Calculated properties

| formula | functional | remark | ΔE‡ from the separately adsorbed reactants [eV] |
|---|---|---|---|
| the reaction cyclo[C(C(C)(CH))CCC(CH3)(O)CHCH]* + O* → cyclo[C(C(C)2)CCC(CH3)(O)CHCH]* + OH* on Ru(10-11) | optB88-vdW//rev-vdW-DF2 | the same calculation in rev-vdW-DF2 missed its lab check | 1.92 |
| surface reaction between Al(CH3)3* and RhCl3* giving Al(CH3)3Cl* and RhCl2* on rhodium (111) | RPBE//rev-vdW-DF2 | close to its periodic image, so may depend on the cell's size; only an estimate, as no saddle converged; further bonds break past the saddle | 0.87 |
| reaction Mo(C6H6)2* + O* → Mo(C6H6)* + cyclo[CH(O)CHCHCHCHCH]* on Mo(110) | RPBE//rev-vdW-DF2 | the path may rise further; only an estimate, as no saddle converged | 1.16 |
| CH3CH* + O* → CH3C* + OH* on Ir(211) | optB88-vdW//rev-vdW-DF2 | the same calculation in rev-vdW-DF2 missed its lab check | 1.80 |